A Ga atom (bonded to 4 O; 3.64 Å from the defect) at an O vacancy holding two H (charge 0; as two H on metals; the missing O was bonded to 3 Ga; nearest metals Ga at 1.8 Å, Ga at 2.1 Å, Ga at 2.2 Å, Zn at 3.4 Å and Ga at 3.5 Å) in amorphous ternary oxide containing gallium and zinc in a mole ratio of 2 to 1 was studied in r²SCAN (remark: not checked against measurements; a learned potential made the glass; with the core hole its sign may differ), where its Ga 1s BE shift (initial state only) vs. mean Ga BE of the defect-free film equals -0.22 eV and its Ga 1s BE shift (initial state only, same atom, defective minus pristine) equals 0.04 eV. Within RPBE on r2SCAN+rVV10 geometries, a zero-bias MIM junction of FE Hf0.5Zr0.5O2(001) (Pca2_1) with Mo(110) on both sides (8 cation planes thick, ordered alloy, bcc Mo strained to fit the film, abrupt single-domain model, polarization counted from cubic fluorite, with Zn in place of all the outermost cations and 1 O removed for each outermost cation at its top interface, polarized away from the top interface) (remark: not checked against measurements) is found to have an out-of-plane E-field in the film (negative if depolarizing) of -5.6 MV/cm.